DFT results

| Formula | Case | Theory | Remark | Result |
|---|---|---|---|---|
| W at the Σ13 (431)[-111] symmetric tilt grain boundary in bcc Mo | one solute atom per 1.01 nm² | r2SCAN | this method missed its lab check | E_seg at the most favorable segregation site, relative to a substitutional site in bulk Mo (negative if bound) 0.02 eV |
| interfacial Mn in the Mo(110)/Ti-TiN(111) coincidence interface (Ti-terminated TiN) | substitution at the most compressed Mo site, coverage one solute per 0.98 nm², 14 and 13 surface cells matched, relative rotation 0.8°, TiN strained 0.2% and -2.7% | r2SCAN | not checked against measurements; an idealized interface, with no sites tried inside the TiN | segregation energy ΔE_seg from a bulk Mo substitutional site (negative if bound) 0.14 eV |
| Al impurity at the coincidence interface of (110)-oriented Mo and (0001)-oriented Ru | one impurity atom per 1.05 nm², near-coincidence match of 15:16 surface cells, in-plane rotation 24.7°, misfit accommodated by straining the ruthenium 3% and 0.9% | r2SCAN | not checked against measurements; an idealized interface, with no sites tried inside the Ru | E_seg at the most favorable segregation site, relative to a substitutional site in bulk Mo (negative if bound) -0.25 eV |
| W at the coincidence interface of Mo(110) with O-terminated α-quartz SiO2(0001) | one solute atom per 1.19 nm², matched at 17:6 surface cells, rotated by 4.7°, SiO2 strained by -0.9% and -4.3% | PBEsol | not checked against measurements; an idealized interface, with no sites tried inside the SiO2; the partner has distorted | E_seg at the most favorable segregation site, relative to a substitutional site in bulk Mo (negative if bound) -0.01 eV |